Calculations on Tl2CdSnSe4 (#121) (temperature: 300, doping: 20) with a relaxation time of 10 fs in r2SCAN with spin-orbit coupling yield a maximum n-type power factor at 300 K (τ = 10 fs) of 3.3 μW/(cm K²) and a p-type power factor maximised over carrier concentration at 300 K for a 10 fs scattering time of 3.6 μW/(cm K²).